Compound	Space group	Method	Result
BaLaCu2O5	#123	DFT (r2SCAN)	K/G 2.07; vl 5.77 km s⁻¹; shear wave velocity 3.13 km s⁻¹; average sound velocity 3.49 km s⁻¹; characteristic Debye temperature Θ 440 K; minimum lattice thermal conductivity κ_min 1.2 W/m·K
Rb3LaAc2Te6	C2/m	r²SCAN + spin-orbit coupling	spin-splitting energy ΔE (VB) 0.00 meV; valence-band linear Rashba/Dresselhaus spin-splitting coefficient 0.00 eV Å; SOC-induced conduction-band spin splitting 0.00 meV; conduction band spin splitting parameter αc 0.00 eV Å
Hf3NiIr2ZnAl2	#38	DFT (r2SCAN)	C44 76.3 GPa; C55 109 GPa; C66 108 GPa
CaMg2Ag3	#123	DFT (r2SCAN)	atomic volume 20.3 Å^3/atom